AlTi (P4/mmm), bound O–vacancy pair, with the vacancy on the Al site,, O next to 1 Al and 4 Ti, one Ti atom moved from its own site to a site of Al, including the vacancy's formation, O taken from O2 gas, removed Al referred to the pure element by PBEsol on rescaled r2SCAN geometries (remark: not checked against measurements; run without spin, though r2SCAN would give the crystal moments) → solution energy (without zero-point energy) -2.24 eV, solution energy (with zero-point energy from r2SCAN) -2.21 eV
a-SiN:H with 20 at.% H (Si44N62H26 model), one CO molecule, at one cell's lowest site, centred 2.91 Å from the nearest atom of the undisturbed glass, closest contact C to H 2.39 Å by r2SCAN+rVV10 (remark: not checked against measurements; the glass is a bond-switching model; for the intact gas, which may also react with the glass) → solution energy (from the free gas, negative if bound) -0.41 eV, zero-point correction to the solution energy 0.02 eV
amorphous C96H54 (a-C:H, [H] = 36 at.%), one H2 molecule, at one cell's lowest site, centred 2.41 Å from the nearest atom of the undisturbed glass, closest contact H to H 2.23 Å by r2SCAN on r2SCAN+rVV10 geometries (remark: not checked against measurements; the glass is a bond-switching model) → solution energy (from the free gas, negative if bound) -0.01 eV
interstitial Sb in amorphous SiO2, charge -1, Fermi level at mid-gap, mean over cells' lowest sites by PBEsol on r2SCAN geometries (remark: not checked against measurements; a learned potential made the glass) → solution energy (against bulk Sb) 4.49 eV, solution energy (against a free Sb atom) 1.39 eV
an extra Li atom in silicon-rich hydrogenated amorphous silicon nitride (SiN:H) with 13% H, charge +1, Fermi level at mid-gap, mean over cells' lowest sites by PBEsol on r2SCAN geometries (remark: not checked against measurements; the glass is a bond-switching model) → solution energy (against bulk Li) -1.05 eV, solution energy (against a free Li atom) -2.73 eV
Si22C22O33H66 supercell representing low-k OSG (SiCOH) with one terminal methyl per Si, one H2 molecule, at one cell's lowest site, centred 2.37 Å from the nearest atom of the undisturbed glass, closest contact H to H 2.50 Å by r2SCAN+rVV10 (remark: not checked against measurements; the glass is a bond-switching model) → solution energy (from the free gas, negative if bound) -0.08 eV, zero-point correction to the solution energy 0.06 eV
Si3Ti5 (P63/mcm), silver substituting for titanium, the lowest of the inequivalent sites, rich limits set by the pure elements or spontaneous vacancies, ignoring other compounds by DFT-r2SCAN (remark: not checked against measurements) → solution energy (Ti-rich, Ag from bulk Ag) 2.04 eV, solution energy (Si-rich, Ag from bulk Ag) 0.74 eV
RuAl (Pm-3m), Li on Ru's site, rich limits set by the pure elements or spontaneous vacancies, ignoring other compounds by PBEsol on r2SCAN geometries (remark: not checked against measurements) → solution energy (Ru-rich, Li from bulk Li) 0.56 eV, solution energy (Al-rich, Li from bulk Li) -0.69 eV